First-principles data

According to DFT-PBEsol, sphalerite (zinc monosulfide) has a relative energy vs. the P63mc polymorph of -1.41 meV per atom.